* monoclinic Mg2V3O8(100) surface (C2/m), 14.6 Å film: DFT-PBEsol E_vac − EF 3.04 eV